Calculated properties

crystal & case & method & remark & energy barrier for polarization reversal [meV per formula unit] & reaction energy of polarization switching, E$_{final}$ − E$_{initial}$, without dopant rearrangement [meV per formula unit] & half the switched polarization along c [μC/cm2] \\
\hline
Pca2₁ ZrO$_{2}$ with 6.25% Y on cation sites, compensated by vacancies on 1.56% of O sites & biaxially strained (-1%) (111) film, single Zr$_{30}$Y$_{2}$O$_{63}$ SQS, coherent polarization reversal by exchange of the polar and nonpolar spacer layers & DFT-LDA & not checked against measurements & 30.3 & 19.2 & 51.7 \\